DFT results

low-density amorphous InGaZnO4 (4.75 g/cm³), In atom (bonded to 5 O; 3.38 Å from the defect) at an O vacancy (charge 0; the missing O was bonded to 2 In and 1 Ga; nearest metals In at 1.5 Å, Ga at 1.9 Å, Zn at 3.0 Å, In at 3.1 Å and Ga at 3.4 Å)
functional: HSE06 on r²SCAN geometries
remark: such values missed their lab check, which had only other elements; a learned potential made the glass; includes a lasting rearrangement of the glass
quadrupole coupling constant C_Q of ¹¹⁵In: -98 MHz